{"compound": "rutile GeO2", "space_group": "P42/mnm", "system": "Li substituting for Ge, 1 in 8", "method": "DFT-r2SCAN", "cell parameter a [Å]": 4.435, "c [Å]": 2.879, "mean dopant-site bond length (CN = 6) [Å]": 1.968, "volumetric strain based on volume per atom [%]": 1.408}
{"compound": "orthorhombic PtKRbTe₂", "space_group": "Imm2, #44", "method": "DFT-HSE06", "cell parameter a [Å]": 4.005, "unit-cell parameter b [Å]": 8.088, "c [Å]": 10.62}
{"compound": "B2 WMo", "space_group": "Pm-3m", "system": "Nb substituting for W, 25% Nb", "method": "DFT-r2SCAN", "cell parameter a [Å]": 3.176, "mean dopant-site bond length (CN = 8) [Å]": 2.751, "volumetric strain based on volume per atom [%]": 1.281}
{"compound": "tetragonal TiS (titanium(II) sulfide)", "space_group": "I4₁md, #109", "method": "DFT-r2SCAN", "cell parameter a [Å]": 3.231, "c [Å]": 11.34}
{"compound": "hexagonal CrHf₄N₃", "space_group": "P6₃/mmc, #194", "system": "Hf-site Ti (TiHf) (3-fold site), with 4.17% titanium", "method": "DFT-PBEsol", "cell parameter a [Å]": 3.145, "c [Å]": 24.34, "mean dopant-site bond length (CN = 3) [Å]": 2.080, "volumetric strain based on volume per atom [%]": -0.580}
{"compound": "cubic Ga₂Mg₆N", "space_group": "Fm3̄m, #225", "method": "DFT-r2SCAN", "cell parameter a [Å]": 8.577, "calculated density [g/cc]": 3.151, "avg. NN distance rNN [Å]": 2.317, "minimum atomic pair distance r_min [Å]": 2.113}
{"compound": "rhombohedral Bi₂CaO₄", "space_group": "R3̄m, #166", "method": "rev-vdW-DF2", "cell parameter a [Å]": 3.948, "c [Å]": 28.97, "calculated density [g/cc]": 6.651, "avg. NN distance rNN [Å]": 2.169, "average spacing between adjacent layers [Å]": 9.656}
{"compound": "Pd8Au3", "space_group": "C2/m", "system": "Li substituting for Au (next to 12 Pd), 1 in 9", "method": "DFT-r2SCAN", "cell parameter a [Å]": 8.880, "unit-cell parameter b [Å]": 3.935, "c [Å]": 10.08, "mean dopant-site bond length (CN = 12) [Å]": 2.750, "volumetric strain based on volume per atom [%]": -0.904}